Calculated properties

monoclinic CuCo5 in #10, (010) biaxial strain, ε = -3% by PBEsol => longest distance from Co to its first shell of neighbours 2.514 Å, strain normal to the (010) plane 2.502 %
orthorhombic NiCoSi in #62, under an applied pressure of 10 GPa by r²SCAN => longest distance from Co to its first shell of neighbours 2.616 Å, change in volume -3.865 %
FeCo3 in Pmmn, at 2.5 GPa by PBEsol => longest distance from Co to its first shell of neighbours 2.474 Å, change in volume -1.134 %
orthorhombic Ag3Co3W2 in #38, under an applied pressure of 5 GPa by r²SCAN => longest distance from Co to its first shell of neighbours 2.892 Å, change in volume -3.039 %
orthorhombic Zn3Co2Mn in #65 by PBEsol => longest distance from Co to its first shell of neighbours 2.576 Å
monoclinic Cu3Ni4Co in #10, (001) biaxial strain, ε = +2% by PBEsol => longest distance from Co to its first shell of neighbours 2.526 Å, strain normal to the (001) plane -1.324 %
HfCoGe in Pnma by r²SCAN => longest distance from Co to its first shell of neighbours 2.467 Å
V2FeCo3 in C2, +3% biaxial strain in the (001) plane by PBEsol => longest distance from Co to its first shell of neighbours 2.695 Å, strain normal to the (001) plane -2.112 %
orthorhombic Co3Ir in #44, (001) biaxial strain, ε = -0.8% by PBEsol => longest distance from Co to its first shell of neighbours 2.563 Å, strain normal to the (001) plane 0.576 %
orthorhombic IrCoW2 in #51, (010) biaxial strain, ε = -2.25% by r²SCAN => longest distance from Co to its first shell of neighbours 2.737 Å, strain normal to the (010) plane 1.717 %
TiTaCo in Fmmm, +4.5% biaxial strain in the (010) plane by r²SCAN => longest distance from Co to its first shell of neighbours 2.656 Å, strain normal to the (010) plane -5.169 %
monoclinic Al8Pt4IrCo in #12, (010) biaxial strain, ε = -2.4% by r²SCAN => longest distance from Co to its first shell of neighbours 2.937 Å, strain normal to the (010) plane 1.790 %